First-principles data

Within harmonic transition-state theory on optB88-vdW//rev-vdW-DF2, the step Rh(CH2CHCH2)3* + H* → Rh(CH2CHCH2)2* + CH3CHCH2* on Rh(111) with a preadsorbed H coverage of 12.7 nm⁻² (lateral cell area: 1.57 nm²) (remark: the same calculation in rev-vdW-DF2 missed its lab check on clean surfaces' barriers; the path may rise further; only an estimate, as no saddle converged; may be too fast, as any rise to the separated fragments isn't counted) is found to have a common logarithm of the rate constant of the forward reaction in s⁻¹ per site, at 200 °C and unit coverages of 7.3, a common logarithm of the rate constant of the forward reaction in s⁻¹ per site, at 300 °C and unit coverages of 8.2 and a common logarithm of the rate constant of the forward reaction in s⁻¹ per site, at 400 °C and unit coverages of 8.7. Within harmonic transition-state theory on rev-vdW-DF2, Ta(CH3)_ads → Ta(CH2)_ads + H_ads on silicon-terminated TaSi2(10-12) (remark: this method missed its lab check on barriers; the barrier may be too low, as DFT didn't follow the whole path) is found to have a log10 k_fwd (s⁻¹) at 200 °C of 1.5, a log10 k_fwd (s⁻¹) at 300 °C of 3.3, a log10 k_fwd (s⁻¹) at 400 °C of 4.5 and a base-10 logarithm of the per-site reverse rate constant in s⁻¹ at 300 °C and unit coverages of 6.5. the elementary step CHCC* → CHC* + C* on the silicon-terminated (011) surface of PtSi (indexed with b < a < c) was studied in harmonic transition-state theory on r²SCAN+rVV10//rev-vdW-DF2 (remark: the same calculation in rev-vdW-DF2 missed its lab check on barriers; the surface itself rearranges), where its log10 k_fwd (s⁻¹) at 200 °C equals -14.9, its log10 k_fwd (s⁻¹) at 300 °C equals -10.1, its log10 k_fwd (s⁻¹) at 400 °C equals -6.8 and its base-10 logarithm of the per-site reverse rate constant in s⁻¹ at 300 °C and unit coverages equals 0.8. the Langmuir–Hinshelwood reaction between Al(N(CH3)2)2* and TiBr4* giving Al(N(CH3)2)2Br* and TiBr3* on an Al-terminated γ-TiAl(110) slab was studied in harmonic transition-state theory on RPBE//rev-vdW-DF2 (remark: may include the slab's own magnetism; the program warned about an electronic state; close to its periodic image, so may depend on the cell's size; a lower minimum lies just before the saddle), where its common logarithm of the rate constant of the forward reaction in s⁻¹ per site, at 200 °C and unit coverages equals 7.5, its common logarithm of the rate constant of the forward reaction in s⁻¹ per site, at 300 °C and unit coverages equals 8.4 and its common logarithm of the rate constant of the forward reaction in s⁻¹ per site, at 400 °C and unit coverages equals 9.0. Within harmonic transition-state theory on rev-vdW-DF2, the reaction CH3C(CH)CC(CH2)CH3* → CH3C(CH)CC(CH)CH3* + H* on Ru(10-11) (remark: this method missed its lab check on barriers) is found to have a log10 k_fwd (s⁻¹) at 200 °C of 10.0, a log10 k_fwd (s⁻¹) at 300 °C of 10.7, a log10 k_fwd (s⁻¹) at 400 °C of 11.1 and a base-10 logarithm of the per-site reverse rate constant in s⁻¹ at 300 °C and unit coverages of 6.0. Within harmonic transition-state theory on RPBE//rev-vdW-DF2, Al(N(CH3)2)2(Me-amd)* → Al(N(CH3)2)2* + Me-amd* on the Al/Ni-terminated NiAl(110) surface (Me-amd: N,N'-dimethylacetamidinate) (remark: the saddle is mainly another motion than the bond's breaking) is found to have a log10 k_fwd (s⁻¹) at 200 °C of 8.7, a log10 k_fwd (s⁻¹) at 300 °C of 9.6, a log10 k_fwd (s⁻¹) at 400 °C of 10.3, a base-10 logarithm of the per-site reverse rate constant in s⁻¹ at 300 °C and unit coverages of 5.5 and a log₁₀ of the surface reaction probability per collision from the gas phase at 300 °C of -15.1. BH2OC(CF3)(CHC(CF3)(O))* → hfac* + BH2* on Ir(211) (hfac: hexafluoroacetylacetonate) was studied in harmonic transition-state theory on optB88-vdW//rev-vdW-DF2 (remark: the same calculation in rev-vdW-DF2 missed its lab check on barriers; a bond is so stretched that an adsorbate may be little more than its pieces; a lower path, on which other bonds change too, may exist; the barrier may be far too high, as the path may not begin at the reactant's lowest pose; further bonds break past the saddle), where its log10 k_fwd (s⁻¹) at 200 °C equals 3.9, its log10 k_fwd (s⁻¹) at 300 °C equals 5.4 and its log10 k_fwd (s⁻¹) at 400 °C equals 6.5. the reaction Al(CH3CH(CH2)CH3)2(iPr-amd)* → Al(CH3CH(CH2)CH3)(iPr-amd)* + CH3CH(CH2)CH3* on Al/Co-terminated CoAl(110) (iPr-amd: N,N'-diisopropylacetamidinate) was studied in harmonic transition-state theory on optB88-vdW//rev-vdW-DF2 (remark: the same calculation in rev-vdW-DF2 missed its lab check on barriers; further bonds break past the saddle), where its log10 k_fwd (s⁻¹) at 200 °C equals 12.3, its log10 k_fwd (s⁻¹) at 300 °C equals 12.5, its log10 k_fwd (s⁻¹) at 400 °C equals 12.6, its base-10 logarithm of the per-site reverse rate constant in s⁻¹ at 300 °C and unit coverages equals 1.2 and its log₁₀ of the surface reaction probability per collision from the gas phase at 300 °C equals 0.0. Al(N(CH3)2)3F* → Al(N(CH3)2)2F* + N(CH3)2* on the Al-terminated RuAl(100) surface was studied in harmonic transition-state theory on r²SCAN+rVV10//rev-vdW-DF2 (remark: the same calculation in rev-vdW-DF2 missed its lab check on barriers), where its log10 k_fwd (s⁻¹) at 200 °C equals 7.1, its log10 k_fwd (s⁻¹) at 300 °C equals 8.1, its log10 k_fwd (s⁻¹) at 400 °C equals 8.8 and its base-10 logarithm of the per-site reverse rate constant in s⁻¹ at 300 °C and unit coverages equals 4.4. Within harmonic transition-state theory on optB88-vdW//rev-vdW-DF2, the reaction Al(C2H5)3F* + TiF3* → Al(C2H5)2F* + Ti(C2H5)F3* on the Al-terminated Al3Ti(110) surface (remark: the same calculation in rev-vdW-DF2 missed its lab check on barriers; no saddle was found on the path) is found to have a common logarithm of the rate constant of the forward reaction in s⁻¹ per site, at 200 °C and unit coverages of 10.9, a common logarithm of the rate constant of the forward reaction in s⁻¹ per site, at 300 °C and unit coverages of 11.3, a common logarithm of the rate constant of the forward reaction in s⁻¹ per site, at 400 °C and unit coverages of 11.5 and a base-10 logarithm of the per-site reverse rate constant in s⁻¹ at 300 °C and unit coverages of 6.3. Within harmonic transition-state theory on optB88-vdW//rev-vdW-DF2, Cl–Si bond scission of SiCl* to Cl* + Si* over Ni(111) (remark: the same calculation in rev-vdW-DF2 missed its lab check on barriers) is found to have a log10 k_fwd (s⁻¹) at 200 °C of 6.0, a log10 k_fwd (s⁻¹) at 300 °C of 7.1, a log10 k_fwd (s⁻¹) at 400 °C of 8.0 and a base-10 logarithm of the per-site reverse rate constant in s⁻¹ at 300 °C and unit coverages of 7.8. the reaction CH3CH2C(C)O* + O* → CH3CHC(C)O* + OH* on Mo(321) was studied in harmonic transition-state theory on rev-vdW-DF2 (remark: this method missed its lab check on barriers), where its common logarithm of the rate constant of the forward reaction in s⁻¹ per site, at 200 °C and unit coverages equals 0.4, its common logarithm of the rate constant of the forward reaction in s⁻¹ per site, at 300 °C and unit coverages equals 2.6, its common logarithm of the rate constant of the forward reaction in s⁻¹ per site, at 400 °C and unit coverages equals 4.1 and its base-10 logarithm of the per-site reverse rate constant in s⁻¹ at 300 °C and unit coverages equals 7.3. Within harmonic transition-state theory on optB88-vdW//rev-vdW-DF2, the elementary step cyclo[CH(SiH2)CHCHCHCH]* → cyclo[CH(SiH)CHCHCHCH]* + H* over Si-terminated RhSi(011) (MnP structure, lattice parameters b < a < c) (remark: the same calculation in rev-vdW-DF2 missed its lab check on barriers) is found to have a log10 k_fwd (s⁻¹) at 200 °C of 8.2, a log10 k_fwd (s⁻¹) at 300 °C of 9.1, a log10 k_fwd (s⁻¹) at 400 °C of 9.8 and a base-10 logarithm of the per-site reverse rate constant in s⁻¹ at 300 °C and unit coverages of 9.8. Within harmonic transition-state theory on optB88-vdW//rev-vdW-DF2, bond scission in SiH2N(CH3)2* yielding SiHN(CH3)2* + H* on Si-terminated TiSi(210) (axes chosen so that b < c < a) (remark: the same calculation in rev-vdW-DF2 missed its lab check on barriers) is found to have a log10 k_fwd (s⁻¹) at 200 °C of 10.2, a log10 k_fwd (s⁻¹) at 300 °C of 10.7, a log10 k_fwd (s⁻¹) at 400 °C of 11.1 and a base-10 logarithm of the per-site reverse rate constant in s⁻¹ at 300 °C and unit coverages of 11.2. H loss from adsorbed CH3C to give CH2C* and H* on β-Mo2N(001) with Mo/N termination was studied in harmonic transition-state theory on optB88-vdW//rev-vdW-DF2 (remark: the same calculation in rev-vdW-DF2 missed its lab check on barriers), where its log10 k_fwd (s⁻¹) at 200 °C equals 10.0, its log10 k_fwd (s⁻¹) at 300 °C equals 10.5, its log10 k_fwd (s⁻¹) at 400 °C equals 10.9 and its base-10 logarithm of the per-site reverse rate constant in s⁻¹ at 300 °C and unit coverages equals 7.9. the reaction Ni(Me-amd)* + H* → Ni* + HMe-amd* on Si-terminated NiSi2(111) (HMe-amd: N,N'-dimethylacetamidine, Me-amd: N,N'-dimethylacetamidinate) was studied in harmonic transition-state theory on optB88-vdW//rev-vdW-DF2 (remark: the same calculation in rev-vdW-DF2 missed its lab check on barriers), where its common logarithm of the rate constant of the forward reaction in s⁻¹ per site, at 200 °C and unit coverages equals -3.6, its common logarithm of the rate constant of the forward reaction in s⁻¹ per site, at 300 °C and unit coverages equals -0.7, its common logarithm of the rate constant of the forward reaction in s⁻¹ per site, at 400 °C and unit coverages equals 1.4 and its base-10 logarithm of the per-site reverse rate constant in s⁻¹ at 300 °C and unit coverages equals 6.9. the reaction W(N(CH3)2)* + O* → W(CH3NCH2)* + OH* on W(110) was studied in harmonic transition-state theory on rev-vdW-DF2 (remark: this method missed its lab check on barriers), where its common logarithm of the rate constant of the forward reaction in s⁻¹ per site, at 200 °C and unit coverages equals -3.8, its common logarithm of the rate constant of the forward reaction in s⁻¹ per site, at 300 °C and unit coverages equals -1.0, its common logarithm of the rate constant of the forward reaction in s⁻¹ per site, at 400 °C and unit coverages equals 1.0 and its base-10 logarithm of the per-site reverse rate constant in s⁻¹ at 300 °C and unit coverages equals 3.7. C5H6(ad) → C5H5(ad) + H(ad) on NbSi2(10-12) (Si-terminated) was studied in harmonic transition-state theory on RPBE//rev-vdW-DF2 (remark: the surface itself rearranges), where its log10 k_fwd (s⁻¹) at 200 °C equals 5.9, its log10 k_fwd (s⁻¹) at 300 °C equals 7.3, its log10 k_fwd (s⁻¹) at 400 °C equals 8.3, its base-10 logarithm of the per-site reverse rate constant in s⁻¹ at 300 °C and unit coverages equals 5.2 and its log₁₀ of the surface reaction probability per collision from the gas phase at 300 °C equals -9.4. the decomposition of chemisorbed or physisorbed CH3CC to surface-bound CH2CC and H on Co/Si-terminated CoSi(100) was studied in harmonic transition-state theory on RPBE//rev-vdW-DF2, where its log10 k_fwd (s⁻¹) at 200 °C equals 0.0, its log10 k_fwd (s⁻¹) at 300 °C equals 2.2, its log10 k_fwd (s⁻¹) at 400 °C equals 3.7 and its base-10 logarithm of the per-site reverse rate constant in s⁻¹ at 300 °C and unit coverages equals 9.2. Within harmonic transition-state theory on rev-vdW-DF2, the reaction Ir(cyclo[C(CHCH3)CHCHCHCH])(cod)* → Ir(cod)* + cyclo[C(CHCH3)CHCHCHCH]* on Al/Ir-terminated IrAl(110) (cod: 1,5-cyclooctadiene) (remark: this method missed its lab check on barriers) is found to have a log10 k_fwd (s⁻¹) at 200 °C of 12.3, a log10 k_fwd (s⁻¹) at 300 °C of 12.6, a log10 k_fwd (s⁻¹) at 400 °C of 12.8 and a base-10 logarithm of the per-site reverse rate constant in s⁻¹ at 300 °C and unit coverages of 2.9. CH2NH2_ads → CHNH2_ads + H_ads on silicon-terminated Mo3Si(110) was studied in harmonic transition-state theory on optB88-vdW//rev-vdW-DF2 (remark: the same calculation in rev-vdW-DF2 missed its lab check on barriers), where its log10 k_fwd (s⁻¹) at 200 °C equals 3.8, its log10 k_fwd (s⁻¹) at 300 °C equals 5.3, its log10 k_fwd (s⁻¹) at 400 °C equals 6.4 and its base-10 logarithm of the per-site reverse rate constant in s⁻¹ at 300 °C and unit coverages equals 9.9. Within harmonic transition-state theory on r²SCAN+rVV10//rev-vdW-DF2, the reaction CH2NH2* → CHNH2* + H* on Si-terminated ZrSi2(021) (axes c < a < b) (remark: the same calculation in rev-vdW-DF2 missed its lab check on barriers) is found to have a log10 k_fwd (s⁻¹) at 200 °C of 0.0, a log10 k_fwd (s⁻¹) at 300 °C of 2.2, a log10 k_fwd (s⁻¹) at 400 °C of 3.8 and a base-10 logarithm of the per-site reverse rate constant in s⁻¹ at 300 °C and unit coverages of 3.3. Within harmonic transition-state theory on optB88-vdW//rev-vdW-DF2, the SiCl2N(CH3)2* → N(CH3)2* + SiCl2* step on the Si-terminated IrSi(011) surface, indexed with b < a < c (remark: the same calculation in rev-vdW-DF2 missed its lab check on barriers) is found to have a log10 k_fwd (s⁻¹) at 200 °C of 8.3, a log10 k_fwd (s⁻¹) at 300 °C of 9.2, a log10 k_fwd (s⁻¹) at 400 °C of 9.8 and a base-10 logarithm of the per-site reverse rate constant in s⁻¹ at 300 °C and unit coverages of 8.7. Within harmonic transition-state theory on RPBE//rev-vdW-DF2, the reaction SiH2N(C(CH3)(NCH(CH3)2))(CH(CH3)2)* → SiHN(C(CH3)(NCH(CH3)2))(CH(CH3)2)* + H* on Ni-terminated δ-Ni2Si(100) (axes b < a < c) is found to have a log10 k_fwd (s⁻¹) at 200 °C of 12.0, a log10 k_fwd (s⁻¹) at 300 °C of 12.2, a log10 k_fwd (s⁻¹) at 400 °C of 12.4 and a base-10 logarithm of the per-site reverse rate constant in s⁻¹ at 300 °C and unit coverages of 12.1.